o-HfO2 in Pca21, #29, (Mg(Hf) + Si(Hf)) complex, charge -3, spin 1/2, about C1 symmetry, nucleus: O with 1 Si at 1.70 Å and 2 Hf at 2.08 to 2.23 Å, 1.7 Å from the atom with the most spin | PBEsol on HSE06 geometries (remark: the electron may be partly the host's own) | isotropic ¹⁷O hyperfine coupling a -42.5 MHz | axial ¹⁷O hyperfine coupling b (A∥ = a + 2b) -6.37 MHz | net spin on the atom (in its Voronoi cell) 0.043 electrons
m-ZrO2, (Ge(Zr) + La(Zr)) complex, charge 0, spin 1/2, about C1 symmetry, nucleus: O with 3 Zr at 2.13 to 2.18 Å and 1 O at 2.15 Å, with the most spin | HSE06 (remark: a lower, rearranged state exists) | isotropic ¹⁷O hyperfine coupling a -66.9 MHz | axial ¹⁷O hyperfine coupling b (A∥ = a + 2b) -90.2 MHz | quadrupole coupling eQVzz/h of ¹⁷O -8.23 MHz | field-gradient asymmetry η 0.16 | net spin on the atom (in its Voronoi cell) 0.556 electrons | net s spin on the atom (in its PAW sphere) 0.012 electrons
sapphire (Al2O3), (Ca(Al) + Cu(i)) complex, charge +1, spin 1/2, about C1 symmetry, nucleus: O with 4 Al at 1.89 to 2.09 Å and 1 Cu at 2.03 Å, 2.03 Å from the atom with the most spin | HSE06 | isotropic ¹⁷O hyperfine coupling a -10.9 MHz | axial ¹⁷O hyperfine coupling b (A∥ = a + 2b) -6.18 MHz | quadrupole coupling eQVzz/h of ¹⁷O 2.48 MHz | field-gradient asymmetry η 0.32 | net spin on the atom (in its Voronoi cell) 0.027 electrons | net s spin on the atom (in its PAW sphere) 0.001 electrons
HfZrO4 in Pc, #7, (La(Zr) + H(i)) complex, polar orthorhombic phase, Hf and Zr in alternate (001) planes, charge -1, spin 1/2, about C1 symmetry, nucleus: O with 2 Zr at 2.02 to 2.24 Å, 1 Hf at 2.09 Å and 1 H at 2.12 Å, 2.24 Å from the atom with the most spin | r2SCAN on HSE06 geometries (remark: this charge is never the stable one; in a test radical the isotropic part was over 25% off the all-electron value) | isotropic ¹⁷O hyperfine coupling a -10.4 MHz | axial ¹⁷O hyperfine coupling b (A∥ = a + 2b) -2.45 MHz
beta-Ga2O3, point defect Sb(Ga), charge +1, spin 1/2, on the Ga site with 6 O at a mean 2.00 Å, about Cs symmetry, nucleus: O with 3 Ga at 1.89 to 2.15 Å and 1 Sb at 2.09 Å, 2.09 Å from the atom with the most spin | HSE06 (remark: this charge is never the stable one) | isotropic ¹⁷O hyperfine coupling a -83.4 MHz | axial ¹⁷O hyperfine coupling b (A∥ = a + 2b) -13.2 MHz | net spin on the atom (in its Voronoi cell) 0.081 electrons | net s spin on the atom (in its PAW sphere) 0.009 electrons | net p spin on the atom (in its PAW sphere) 0.063 electrons
rock-salt MgO, (Sc(Mg) + Sc(Mg)) complex, charge 0, spin 1, about D2h symmetry, nucleus: O with 6 Mg at 2.08 to 2.11 Å, 4.67 Å from the atom with the most spin, mean of 4 alike | DD-PBE0 on HSE06 geometries | isotropic ¹⁷O hyperfine coupling a -0.37 MHz | axial ¹⁷O hyperfine coupling b (A∥ = a + 2b) -0.12 MHz | quadrupole coupling eQVzz/h of ¹⁷O 0.16 MHz | net spin on the atom (in its Voronoi cell) 0.001 electrons
wurtzite ZnO, point defect Pd(Zn), charge +1, spin 3/2, about C3v symmetry, nucleus: O with 4 Zn at 1.95 to 1.98 Å, 4.99 Å from the atom with the most spin, mean of 6 alike | r2SCAN on HSE06 geometries (remark: in a test radical the isotropic part was over 25% off the all-electron value) | isotropic ¹⁷O hyperfine coupling a -1.06 MHz | axial ¹⁷O hyperfine coupling b (A∥ = a + 2b) -0.72 MHz